Simulation summary

Q: What does PBE+D3(BJ) give for a sheet of ScAsSe2Te (R3m) (3 layers) (remark: doubtful)?
A: The work function is 6.35 eV.

Q: What does PBE give for ordered Hf$_{0.5}$Ti$_{0.5}$N (P4/mmm, #123)?
A: The volume is 10.8 Å³ per atom.

Q: What does PBEsol give for Ag substituting for Cd in CdHgSTe (R3m) (1 in 7)?
A: The substitution energy is 1.09 eV.

Task: estimate the HSE06@PBE result for a (110)-cut slab of InAs (film thickness ~13 Å).
Answer: ionization potential 5.19 eV

Task: estimate the PBE result for a neutral Si vacancy (site 1 of 2) in HfZrSi2O8 (I-4m2) (36-atom cell, from the pure elements).
Answer: formation energy 14.70 eV

Task: estimate the revPBE+D3(BJ) result for a 2D sheet of 6R-PbI$_2$ (number of layers: 2).
Answer: electron affinity 3.57 eV

Task: estimate the PBE result for the K2NiF4-type Ba$_2$RuO$_4$(001) surface (I4/mmm, #139) (film thickness 6.8 Å).
Answer: mean distance to the nearest neighbour 2.249 Å, distance between the film's outermost nuclei 4.112 Å and shortest distance between two atoms 2.008 Å

Q: What does SevenNet-l3i5 (machine-learned potential) give for a neutral vacancy on the titanium sublattice in TiS$_2$ (P$\bar{3}$m1, #164) (27-atom simulation cell, S-rich chemical potentials) (remark: doubtful: it includes the strain energy of another functional's geometry)?
A: The formation energy is 3.04 eV.